When triclinic CoNiAl12 in P-1, triclinic (+2.4% uniaxial strain along [001]) is calculated with LAK, the density of states within about 0.4 eV of the Fermi energy is 0.368 states/eV per atom.
We ran HSE06 on hexagonal ScNi3Ga2 in P63/mmc, hexagonal (-3% uniaxial strain along [0001]) and found that its density of states within about 0.4 eV of the Fermi energy is 0.330 states/eV per atom, its energy relative to the unstrained structure is 6.303 meV/atom and its axial stress under uniaxial loading (tensile positive) is -5.436 GPa.